Computed values

Ru [P63/mmc], Mn-O pair (Mn on Ru's site and interstitial O), 96-site supercell, 1.77 Å apart, sharing no host neighbours, O beside 3 Ru
functional: r2SCAN meta-GGA
V_rel(pair) − ΣV_rel(isolated defects): -2.0 Å³
largest displacement among the host lattice atoms: 0.19 Å
Bader charge on Mn: 0.81 e
minimum Mn-Ru distance: 2.42 Å
off-centre shift of manganese relative to its lattice site: 0.39 Å
Bader charge on O: -0.99 e

CuAl2 (copper dialuminide) [I4/mcm], Ru_Cu-N_i pair, θ-phase, 96 lattice sites per supercell, pair distance 3.22 Å, sharing 2 host neighbours, N sitting next to 4 Al atoms
functional: r2SCAN meta-GGA
V_rel(pair) − ΣV_rel(isolated defects): 0.5 Å³
largest displacement among the host lattice atoms: 0.20 Å
Bader charge on Ru: -3.78 e
minimum Ru-Al distance: 2.50 Å
off-centre shift of ruthenium relative to its lattice site: 0.10 Å
Bader charge on N: -2.39 e

NiSi [Pnma], N-O pair (N off-centre on a vacant Ni site and O off-centre on a vacant Ni site), MnP type structure, 96-site supercell, 3.24 Å apart, on lattice sites 3.34 Å apart, sharing 1 host neighbour, N beside 3 Si and 1 Ni, O beside 3 Si
functional: r2SCAN meta-GGA
V_rel(pair) − ΣV_rel(isolated defects): 0.6 Å³
largest displacement among the host lattice atoms: 0.53 Å
Bader charge on N: -2.17 e
minimum N-Si distance: 1.80 Å
off-centre shift of nitrogen relative to its lattice site: 1.04 Å
Bader charge on O: -1.72 e

NiAl (nickel monoaluminide) [Pm-3m], defect complex of Si_Al with off-centre O_Ni, structure type: CsCl, supercell: 108 sites, pair distance: 3.29 Å, site-to-site distance: 2.48 Å, shared host neighbors: none, O coordination: 4 Al + 1 Ni
functional: r2SCAN meta-GGA
V_rel(pair) − ΣV_rel(isolated defects): -0.1 Å³
largest displacement among the host lattice atoms: 0.29 Å
Bader charge on Si: -0.01 e
minimum Si-Ni distance: 2.39 Å
off-centre shift of silicon relative to its lattice site: 0.01 Å
Bader charge on O: -1.71 e

Ir (iridium) [Fm-3m], defect pair of copper and off-center oxygen, each replacing one iridium atom,, separated by 4.85 Å, their lattice sites by 4.72 Å, no host atom adjacent to both, 3 Ir around O, 108-site supercell
functional: r2SCAN meta-GGA
V_rel(pair) − ΣV_rel(isolated defects): 0.1 Å³
largest displacement among the host lattice atoms: 0.12 Å
Bader charge on Cu: 0.39 e
minimum Cu-Ir distance: 2.72 Å
off-centre shift of copper relative to its lattice site: 0.01 Å
Bader charge on O: -0.79 e

Cu (copper) [Fm-3m], Co_Cu–P_Cu defect pair, 108-site supercell, pair separation 2.44 Å, lattice-site separation 2.53 Å, 4 common host neighbors
functional: r2SCAN meta-GGA
V_rel(pair) − ΣV_rel(isolated defects): -1.0 Å³
largest displacement among the host lattice atoms: 0.04 Å
Bader charge on Co: 0.18 e
minimum Co-Cu distance: 2.53 Å
off-centre shift of cobalt relative to its lattice site: 0.05 Å
Bader charge on P: -0.57 e

Mo (molybdenum) [Im-3m], Ta_Mo-O_i pair, 108-site supercell, pair distance 3.76 Å, no shared host neighbors, O coordinated to 4 Mo
functional: r2SCAN meta-GGA
V_rel(pair) − ΣV_rel(isolated defects): 0.3 Å³
largest displacement among the host lattice atoms: 0.34 Å
Bader charge on Ta: 0.61 e
minimum Ta-Mo distance: 2.75 Å
off-centre shift of tantalum relative to its lattice site: 0.01 Å
Bader charge on O: -1.26 e